First-principles data

compound	case	method	remark	ionization potential (IP) [eV]
W3MoS7Te	two-dimensional crystal	PW91	doubtful	5.33